Calculated properties

We ran r²SCAN-L on GaTaV (Imma) ((100) plane strained biaxially by -1%) and found that its density of states N(E) averaged over approximately EF ± 0.2 eV is 0.709 states/eV per atom. We ran DFT-r2SCAN on barium triselenide (P-42₁m) (constrained to the BaTe₃ lattice) (remark: doubtful) and found that its ⟨ε∞⟩ is 5.537 and its directionally averaged long-wavelength refractive index is 2.353. We ran HSE12s on AgTi₂ (I4/mmm) (-1% [001] uniaxial strain) and found that its calculated bandgap is 0.00 eV. We ran DFT-PBEsol on Hg₂S₄SeZn₃ (R3m) and found that its hole eff. mass (directional harmonic avg.) is 0.179 m_e, its G_VRH is 23.49 GPa, its modulus of elasticity (Hill average) is 63.01 GPa, its stiffness matrix element C11 is 94.40 GPa and its stiffness matrix element C12 is 50.41 GPa. When FeS₄Ti₄ (I4/m) is calculated with DFT-r2SCAN, the density is 4.408 g cm⁻³, the ⟨dNN⟩ is 2.447 Å, the a is 9.212 Å, the c is 3.334 Å, the Ti–neighbour distance averaged over the 5 closest atoms is 2.463 Å and the Fe–neighbour distance averaged over the 5 closest atoms is 2.569 Å. We ran DFT-PBEsol on Al₂BGaN₄ (I-42m) ((001) plane strained biaxially by -2%) and found that its volume per atom is 9.2 Å³/atom. When CGeSi₂ (P-4m2) (-1% [100] uniaxial strain) is calculated with optB88-vdW, the density of states N(E) averaged over approximately EF ± 0.2 eV is 0.052 states/eV per atom. When Sb₂Zn (Pna2₁) is calculated with PET-OMat-S (machine-learned potential), the volume per atom is 32.5 Å³/atom.